Simulation summary

| Formula | System | Method | Remark | Result |
|---|---|---|---|---|
| a-InGaZnO (In:Ga:Zn = 1:1:2) | Zn atom (bonded to 5 O; 2.87 Å from the defect) at interstitial H (charge +1; as a hydroxyl; nearest metals Zn at 2.3 Å, Ga at 2.4 Å, Ga at 2.7 Å, Zn at 2.9 Å and Zn at 3.1 Å) | HSE06 on r2SCAN geometries | such values missed their lab check; a learned potential made the glass; includes a lasting rearrangement of the glass | C_Q (e²qQ/h) of ⁶⁷Zn 32.8 MHz |
| gas-phase dissociative electron attachment e⁻ + ZrMeCl2 → ZrMeCl + Cl⁻ | - | r2SCAN-D4//ωB97X-D3(BJ) | not checked against measurements; a ground state's spin is unsure | thermochemical onset at 0 K 1.80 eV |
| gaseous GeH(NH2)2 | name: diamidohydridogermanium | r2SCAN-D4//ωB97X-D3(BJ) | not checked against measurements | IE_v 7.33 eV; IE_ad 6.39 eV; vertical electron affinity (VEA) 0.42 eV; EA_adiab 1.29 eV; anion VDE 2.22 eV |
| YF3(010) | reaction Y* + 3 F* + Al(CH3)3(g) → Y vacancy + YF2(CH3)(g) + AlF(CH3)2(g) at a top Y atom (originally bonded to 8 F), 1.66 nm² slab cell | rev-vdW-DF2//r2SCAN+rVV10 | r2SCAN+rVV10 missed its lab check on which materials etch | energy of the overall reaction per atom removed 6.17 eV |
| clean Co(0001) surface | reaction EtOH → OEt* + H* (by O-H scission; EtOH = ethanol), in-plane cell area 0.84 nm² | optB88-vdW//r2SCAN+rVV10 | r2SCAN+rVV10 missed its lab check on barriers | activation energy from the adsorbed state 0.86 eV; transition-state energy relative to the separated reactants 0.17 eV |
| CH3N(C)CH2 adsorbed on the Rh(111) surface | - | rev-vdW-DF2 | - | minimum adsorbate–surface C–Rh distance 1.94 Å; minimum adsorbate–surface N–Rh distance 2.21 Å; maximum C–N bond distance in the adsorbate 1.48 Å; length of the C–H bond in the adsorbed state 1.10 Å |
| gaseous GeCl3(acac)⁺ | doublet, rearranged, cation of: (acetylacetonato)trichlorogermane | ωB97X-D3(BJ) | - | ZPE correction 3.151 eV |
| loss of O2CH from ZrCl3(O2CH) to give ZrCl3 in the gas phase | - | PBE0-D3(BJ)//ωB97X-D3(BJ) | not checked against measurements | bond dissociation energy at 0 K 5.07 eV |